Simulation summary

At the r2SCAN on HSE06 geometries level, C on N's site next to a vacancy of N in BN (space group F-43m) (charge -1, spin 1/2, about Cs symmetry) shows a net unpaired spin on all boron atoms combined of 0.86 electrons, a net unpaired spin on all carbon atoms combined of 0.00 electrons and a net unpaired spin on all nitrogen atoms combined of 0.14 electrons.